We ran r²SCAN on NbCo6Sn3 (space group P63/m) and found that its shear modulus is 23 GPa and its Young's modulus is 64 GPa.

When LuO8PSZn (space group I-4m2, tetragonal) is calculated with r²SCAN+U, scaled to measurement, the energy of Mn²⁺'s emission from r2SCAN+U is 2.59 eV.